DFT results

## trigonal TlFe$_{2}$Br$_{6}$Cl$_{2}$ in P-3, trigonal
r²SCAN+U+rVV10 results
effective density of valence states at 300 K: 8.6e+20 per cm³
distance to the next valence band of its spin: 0.93 eV
distance to the valence top of the other spin: 0.70 eV